| crystal | symmetry | case | functional | remark | result |
|---|---|---|---|---|---|
| Ni2In3(0001)/cubic ZnS(110) interface | - | - | r2SCAN+rVV10 with HSE06 band edges | this method failed a lab check: a barrier's change between two metals on one substrate | n-type Schottky barrier height 1.64 eV; p-type Schottky barrier height 1.77 eV |
| TiSi2(001) (Fddd) with a Rh(111) overlayer, coincidence cell 2 | - | - | r2SCAN+rVV10 | - | work of separation (WoS) 5.73 J/m2; shortest interatomic distance across the interface 2.39 angstrom; Φ(Rh) − Φ(TiSi2) 1.52 eV |
| C2/m Ga2O3(100) on Pbcn Rh2S3(100) | - | - | r2SCAN+rVV10 | - | work of separation (WoS) 0.683 J/m2; shortest interatomic distance across the interface 2.38 angstrom; dipole-induced potential shift at the interface -0.526 eV |
| ZrS2 on PtTeSe | - | - | r2SCAN+rVV10 with HSE06 band edges | this method failed a lab check: barrier for holes | band offset VBM(PtTeSe) − VBM(ZrS2) 1.27 eV |
| SrMg2N2(0001) with a cubic BN(110) overlayer | - | - | r2SCAN+rVV10 | - | work of separation (WoS) 1.07 J/m2; shortest interatomic distance across the interface 1.44 angstrom; dipole-induced potential shift at the interface 2.11 eV |
| PtSi/ZnS(001) stack | - | - | r²SCAN | - | interface energy E_int 1.03 J/m2 |
| Pnma SrCaGe(100) on Pnma SrCaSi(100), fit 2 | - | - | r2SCAN+rVV10 | - | work of separation (WoS) 1.58 J/m2; shortest interatomic distance across the interface 3.08 angstrom; dipole-induced potential shift at the interface 0.0615 eV |
| GaAs(111)B/La2O2S(0001) interface | - | - | r2SCAN+rVV10 with HSE06 band edges | - | band offset VBM(GaAs) − VBM(La2O2S) 1.68 eV; band offset CBM(GaAs) − CBM(La2O2S) -1.10 eV |
| Fm-3m ZrN(100) on P63/mmc Er(0001) | - | - | r2SCAN+rVV10 | - | work of separation (WoS) 2.33 J/m2; shortest interatomic distance across the interface 2.50 angstrom; Φ(ZrN) − Φ(Er) -1.22 eV |
| R-3m CdCl2(0001) on P21/m PbTi3O7(001) | - | - | r2SCAN+rVV10 with HSE06 band edges | - | band offset VBM(CdCl2) − VBM(PbTi3O7) -2.26 eV; band offset CBM(CdCl2) − CBM(PbTi3O7) -0.687 eV |
| Tl(0001) in contact with Li2O(111) | - | - | r2SCAN+rVV10 | - | interface spacing 2.82 angstrom |
| Zr18Mo8B3 | C2/m | - | r²SCAN | - | formation energy -0.15 eV per atom |
| (11-22) Ta3CoB5 surface | P-62c | treated as non-magnetic | r²SCAN | - | surface energy 2.75 J/m2 |
| CaMg2Sb2(0001) with a Sc5Si3(0001) overlayer | - | - | r2SCAN+rVV10 | this method failed a lab check: work of separation | work of separation (WoS) 2.20 J/m2 |
| Ba2ZrS4(110) with a La2Hf2O7(110) overlayer | - | - | r2SCAN+rVV10 | - | work of separation (WoS) 0.870 J/m2; shortest interatomic distance across the interface 1.96 angstrom; dipole-induced potential shift at the interface -0.911 eV |
| Pm-3m SrTiO3(110) on I-42d MgGeP2(110) | - | - | r2SCAN+rVV10 with HSE06 band edges | - | band offset VBM(SrTiO3) − VBM(MgGeP2) -2.96 eV; band offset CBM(SrTiO3) − CBM(MgGeP2) -1.71 eV |
| MgO(100)/ZnSnAs2(100) interface | - | - | r2SCAN+rVV10 with HSE06 band edges | - | band offset VBM(MgO) − VBM(ZnSnAs2) -3.00 eV; band offset CBM(MgO) − CBM(ZnSnAs2) 3.05 eV |
| Cu(100) with a RuO2(100) overlayer, coincidence cell 4 | - | - | r2SCAN+rVV10 | - | work of separation (WoS) 1.96 J/m2; shortest interatomic distance across the interface 1.94 angstrom; Φ(RuO2) − Φ(Cu) 1.17 eV |
| monoclinic HfO2(10-1) with a Ca5P3O12F(11-20) overlayer | - | - | r2SCAN+rVV10 | - | work of separation (WoS) 1.51 J/m2; shortest interatomic distance across the interface 2.12 angstrom; dipole-induced potential shift at the interface -1.14 eV |
| ZrSeS on PtS2 | - | - | HSE06 with r2SCAN's spin-orbit shift | - | calculated band gap of PtS2 2.62 eV; calculated band gap of ZrSeS 1.38 eV |
| Hf3Nb2Al3N | P6_3/mcm | partner: MgO(001) | r2SCAN+rVV10 | - | r2SCAN+rVV10 work of adhesion to MgO(001) 1.28 J/m2 |
| Cu on BP(110) | - | - | r²SCAN | - | interface energy E_int 1.85 J/m2 |
| orthorhombic BaTiO3(100) with a KCl(100) overlayer | - | - | r2SCAN+rVV10 | - | work of separation (WoS) 0.416 J/m2; shortest interatomic distance across the interface 2.62 angstrom; dipole-induced potential shift at the interface -0.664 eV |
| Fm-3m Cu(110) on P-1 In4Sn3O12(001) | - | - | r2SCAN+rVV10 with HSE06 band edges | this method failed a lab check: a barrier's change between two metals on one substrate | n-type Schottky barrier height -0.152 eV; p-type Schottky barrier height 2.93 eV |